Simulation summary

We ran r2SCAN+rVV10//rev-vdW-DF2 on the reaction N2H4* → 2 NH2* on Mo(110) precovered with 1.1 PhEt per nm² (1.75 nm² cell, PhEt: ethylbenzene) (remark: the same calculation in rev-vdW-DF2 missed its lab check on clean surfaces' barriers; any barrier to entering the layer is left out) and found that its energy of the transition state relative to the gas-phase reactant is -1.26 eV.